Calculated properties

Calculations on a neutral carbon-site vacancy (V_C) (next to 2 C) in C3 Ge1 (P4̄m2) (32-atom cell, C-rich) with PBEsol yield a defect formation energy of -0.5 eV.